Computed values

1. NiW$_2$C$_2$ [Pmm2, No. 25]: r2SCAN ΔH$_f$ -0.10 eV atom⁻¹
2. Zr$_3$Hf$_4$N [P6$_3$22, No. 182]: r2SCAN ΔH$_f$ -0.52 eV atom⁻¹